compound & system & method & remark & result \\
\hline
bare RuAl(110) & surface Al atom (bonded to 6 Ru and 4 Al, and to 2 C and Ru of the adsorbate; 0.1 Å below the adsorbate-free surface's top heavy atom) beside reacted tricarbonyl(2,3-dimethylbutadiene)ruthenium (split into C8H10O2Ru (on Al and Ru) and CO (on Ru)), coverage 1.00 per nm² & r²SCAN ΔSCF on r²SCAN+rVV10 geometries & its lab check passed, but had no case like this; other products may be lower & aluminum 2p3/2 core-electron binding energy shift (ΔCEBE) from the same level in the substrate 0.64 eV; Al 2p3/2 XPS shift due to initial-state effects, measured from the substrate's own peak 0.66 eV; Al 2p3/2 core-level shift from the substrate line (final-state part only) -0.02 eV \\
bare NiSi(010), in the setting Pnma, whose b is the shortest axis & Al atom (in C3H10AlN; bonded to H and N, and to Ni and Si of the surface) of reacted AlH3(NMe3) (split into C3H11AlN (on Ni and Si) and H (on Si)), coverage 0.89 per nm² & RPBE ΔSCF on r²SCAN+rVV10 geometries & not checked against measurements; the thin slab distorts; the surface is metastable, as it has a lower form; other products may be lower & core-level Al 2p3/2 binding-energy shift (relative to Al bonded to 3 H and N in gaseous AlH3(NMe3), after adding the adsorbate-free surface's work function) -0.33 eV \\
a-Al$_{2}$O$_{3}$ functionalized with OH at 7.2 groups/nm² & surface Al atom (bonded to 4 O, and to N of the adsorbate; 1.7 Å below the adsorbate-free surface's top heavy atom) beside intact adsorbed trimethyl(pyrrolidino)silane, coverage 0.90 per nm² & HSE06 ΔSCF on r²SCAN+rVV10 geometries & its lab check passed, but had no case like this; one small patch, and a learned potential made the glass; the surface is metastable, as it has a lower form; a bond of the surface opens & aluminum 2p3/2 core-electron binding energy shift (ΔCEBE) from the same level in the substrate 0.81 eV \\
bare NiAl(110) & surface Al atom (bonded to 6 Ni and 3 Al, and to Cl of the adsorbate; 0.2 Å above the adsorbate-free surface's top heavy atom; one of 4 alike) beside reacted SnCl4 (split into Cl3Sn (on Al and Ni) and Cl (on Al and Ni)), coverage 1.08 per nm² & RPBE ΔSCF on r²SCAN+rVV10 geometries & its lab check passed, but had no case like this; other products may be lower & aluminum 2p3/2 core-electron binding energy shift (ΔCEBE) from the same level in the substrate 0.37 eV \\
clean (10$\bar{1}$0)-oriented AlN surface & surface Al atom (bonded to 3 N, and to Cl of the adsorbate; 0.1 Å above the adsorbate-free surface's top heavy atom) beside reacted SiCl4 (split into Cl3Si (on Al and N) and Cl (on Al)), coverage 1.08 per nm² & PBEsol ΔSCF on r²SCAN+rVV10 geometries & its lab check passed, but had no case like this; other products may be lower & aluminum 2p3/2 core-electron binding energy shift (ΔCEBE) from the same level in the substrate 1.11 eV \\
a-SiO$_{2}$ functionalized with OH at 4.1 groups/nm² & Al atom (bonded to 3 C, and to O of the surface) of intact adsorbed AlEt3, coverage 0.69 per nm² & HSE06 ΔSCF on r²SCAN+rVV10 geometries & not checked against measurements; one small patch, and a learned potential made the glass; the surface is metastable, as it has a lower form; at best metastable, as a reacted form is lower & Al 2p3/2 core-electron binding energy shift (ΔCEBE) from Al attached to 3 C in gaseous Al(C2H5)3 -1.24 eV \\
bare (001) surface of C54-TiSi$_{2}$ & Al atom (bonded to 2 C and Cl, and to Si and Ti of the surface) of intact adsorbed AlMe2Cl, coverage 0.64 per nm² & PBEsol ΔSCF on r²SCAN+rVV10 geometries & not checked against measurements; the thin slab distorts; the surface is metastable, as it has a lower form; at best metastable, as a reacted form is lower & shift in Al 2p3/2 binding energy from that of Al bonded to 2 C and Cl in gas-phase dimethylaluminum chloride (DMAC), after adding the surface's pre-adsorption work function -3.21 eV \\
gaseous tris(diethylamido)aluminium (Al(NEt2)3) & Al atom (bonded to 3 N), isolated molecule & HSE06 ΔSCF on r²SCAN+rVV10 geometries & its lab check passed, but lacked some of these elements & Al 2p3/2 XPS peak shift in binding energy, referenced to Al with 3 bonded Cl neighbours in AlCl$_{3}$ vapour -4.13 eV \\
amorphous InGaZnO4 with 6.9 OH per nm² & Al atom (in CH4AlO; bonded to O and C, and to 2 O of the surface) of the adsorbed product of the step O-AlMe2* + H2O → O-AlMe(OH)* + CH4 (earlier: AlMe3 monomer binds at O-H and loses Me as CH4), coverage 0.86 per nm² & HSE06 ΔSCF on r²SCAN+rVV10 geometries & not checked against measurements; one small patch, and a learned potential made the glass; the surface is metastable, as it has a lower form; the product may have lower forms & Al 2p3/2 core-level shift vs. Al bonded to 3 C in gas-phase Al(CH3)3 -1.43 eV \\
bare Ir(111) surface & Al atom (in AlCl2; bonded to 2 Cl, and to 3 Ir of the surface) of the adsorbed product of the step AlCl3 → AlCl2* + Cl*, coverage 0.98 per nm² & r²SCAN ΔSCF on r²SCAN+rVV10 geometries & not checked against measurements; the product may have lower forms & shift in Al 2p3/2 core ionisation energy (binding energy plus adsorbate-free surface work function) relative to aluminum attached to 3 Cl in AlCl$_{3}$ gas -4.01 eV; initial-state contribution to ΔCEBE(Al 2p3/2) w.r.t. Al bonded to 3 Cl in an isolated AlCl$_{3}$ molecule, with the work function φ of the adsorbate-free slab added -0.89 eV; screening contribution to the Al 2p3/2 binding energy shift with respect to Al bound to 3 Cl in gaseous AlCl$_{3}$, with the work function of the adsorbate-free surface added -3.12 eV \\
fully oxygen-covered TiN(111), with the O adatoms extending the N sublattice and a third of them carrying H & Al atom (bonded to 3 C, and to O of the surface) of intact adsorbed AlEt3, coverage 1.08 per nm² & RPBE ΔSCF on r²SCAN+rVV10 geometries & not checked against measurements; an idealized termination & core-level Al 2p3/2 binding-energy shift (relative to Al bonded to 3 C in gaseous AlEt3, after adding the adsorbate-free surface's work function) -2.88 eV \\
bare CoSi2(111), ending in a Si-Co-Si trilayer & Al atom (in CH3Al; bonded to C, and to 3 Si and 3 Co of the surface) of reacted AlHMe2 (split into CH3Al (on Co and Si), H (on Co and Si) and CH3 (on Si)), coverage 0.91 per nm² & RPBE ΔSCF on r²SCAN+rVV10 geometries & not checked against measurements; other products may be lower & core-level Al 2p3/2 binding-energy shift (relative to Al bonded to H and 2 C in gaseous AlHMe2, after adding the adsorbate-free surface's work function) -2.00 eV \\
pristine (0001) facet of β-phase Si$_{3}$N$_{4}$ & Al atom (bonded to 2 C and Cl, and to N of the surface) of intact adsorbed AlMe2Cl, coverage 0.67 per nm² & r²SCAN ΔSCF on r²SCAN+rVV10 geometries & not checked against measurements; the surface is metastable, as it has a lower form; at best metastable, as a reacted form is lower & Al 2p3/2 binding energy shift relative to Al bonded to 2 C and Cl in gas-phase AlMe2Cl 0.59 eV; initial-state part of the Al 2p3/2 shift (relative to Al bonded to 2 C and Cl in gaseous AlMe2Cl) 2.03 eV; final-state (screening) part of the Al 2p3/2 shift (relative to Al bonded to 2 C and Cl in gaseous AlMe2Cl) -1.44 eV \\
bare cubic TaN(100), distorted & Al atom (bonded to 3 Cl, and to N of the surface) of intact adsorbed AlCl3, coverage 0.65 per nm² & RPBE ΔSCF on r²SCAN+rVV10 geometries & not checked against measurements; the thin slab distorts; the surface is metastable, as it has a lower form; the slab is probably too thin, so it may be 0.4 eV off & shift in Al 2p3/2 core ionisation energy (binding energy plus adsorbate-free surface work function) relative to aluminum attached to 3 Cl in AlCl$_{3}$ gas -3.92 eV \\